Calculated properties

r²SCAN predicts that H interstitial in amorphous In-Zn-O (In:Zn = 1:1) (charge state -1, H bonded to two Zn atoms (1.61 and 1.64 Å), closest O 2.50 Å away from H) (remark: a learned potential made the glass; this method's wavenumbers just missed their lab check) has a highest hydrogen mode frequency, harmonic of 1705 cm^-1 and a Bader atomic charge of H of -0.41 e.
r²SCAN predicts that interstitial H in amorphous In-Ga oxide (In:Ga = 1:1) (charge -1, with H bonded to Ga at 1.76 Å, In at 1.98 Å, and 2.47 Å from the nearest O) (remark: a learned potential made the glass; this method's wavenumbers just missed their lab check) has a highest hydrogen mode frequency, harmonic of 1472 cm^-1 and a Bader atomic charge of H of -0.48 e.
r²SCAN predicts that a single H trapped at an O vacancy in amorphous In–Zn–O with an In:Zn cation ratio of 1:3 (H attached to both Zn (1.64 Å) and In (1.89 Å), 2.59 Å from the closest O, charge state q = -1) (remark: a learned potential made the glass; this method's wavenumbers just missed their lab check) has a highest hydrogen mode frequency, harmonic of 1694 cm^-1 and a Bader atomic charge of H of -0.44 e.
r²SCAN gives H interstitial in amorphous InGaZnO₄ (H attached to both Zn (1.71 Å) and In (1.89 Å), 2.59 Å from the closest O, charge state q = -1) (remark: a learned potential made the glass; this method's wavenumbers just missed their lab check) a highest hydrogen mode frequency, harmonic of 1581 cm^-1 and a Bader atomic charge of H of -0.46 e.
r²SCAN gives a-In-Ga-Zn-O (In:Ga:Zn = 1:3:6) containing an H_i defect (charge state -1, H bonded to two Zn atoms (1.68 and 1.72 Å), closest O 2.66 Å away from H) (remark: a learned potential made the glass; this method's wavenumbers just missed their lab check) a highest hydrogen mode frequency, harmonic of 1414 cm^-1 and a Bader atomic charge of H of -0.42 e.
r²SCAN predicts that interstitial H in amorphous Ga2O3 (charge -1, with H bonded to Ga at 1.53 Å, and 2.23 Å from the nearest O) (remark: a learned potential made the glass; this method's wavenumbers just missed their lab check) has a highest hydrogen mode frequency, harmonic of 2111 cm^-1 and a Bader atomic charge of H of -0.41 e.
r²SCAN predicts that H interstitial in amorphous In-Zn-O (In:Zn = 5:1) (charge state -1, H bonded to two In atoms (1.86 and 2.03 Å), closest O 2.44 Å away from H) (remark: a learned potential made the glass; this method's wavenumbers just missed their lab check) has a highest hydrogen mode frequency, harmonic of 1393 cm^-1 and a Bader atomic charge of H of -0.43 e.
r²SCAN gives an O vacancy holding one H in amorphous In-Ga-Zn oxide (In:Ga:Zn = 2:1:3) (charge +1, with H bonded to Zn at 1.74 Å, In at 1.79 Å, and 2.54 Å from the nearest O) (remark: a learned potential made the glass; this method's wavenumbers just missed their lab check) a highest hydrogen mode frequency, harmonic of 1673 cm^-1 and a Bader atomic charge of H of -0.42 e.